First-principles data

Task: estimate the SCAN result for ordered Zr$_{0.25}$Ti$_{0.75}$S$_2$ [#166] (remark: doubtful: it includes the strain energy of another functional's geometry).
Answer: ΔH$_{mix}$ relative to TiS$_2$ (Fd$\bar{3}$m) and ZrS$_2$ (Fd$\bar{3}$m) 10.02 meV atom⁻¹

Task: estimate the SCAN result for ordered Zr$_{0.5}$Ti$_{0.5}$S$_2$ [#74] (remark: doubtful: it includes the strain energy of another functional's geometry).
Answer: ΔH$_{mix}$ relative to TiS$_2$ (Fd$\bar{3}$m) and ZrS$_2$ (Fd$\bar{3}$m) 14.44 meV atom⁻¹